DFT results

Within HSE06, a C vacancy with added 2 H near the interface of nitrided SiO2 on the polar faces of 4H-SiC (interface 1, nitrided SiO2 against the Si face ((0001)) of 4H-SiC, 3.8 Å into the 4H-SiC) (remark: one site in one model; not checked against measurements) is found to have a binding energy (positive if bound) relative to 2 separate atoms of interstitial H 4.9 Å into the 4H-SiC (Fermi level at the VBM of 4H-SiC) of 1.48 eV, a binding energy (positive if bound) relative to 2 separate atoms of interstitial H 4.9 Å into the 4H-SiC (Fermi level at mid-gap of 4H-SiC) of 4.59 eV and a binding energy (positive if bound) relative to 2 separate atoms of interstitial H 4.9 Å into the 4H-SiC (Fermi level at the CBM of 4H-SiC) of 1.55 eV.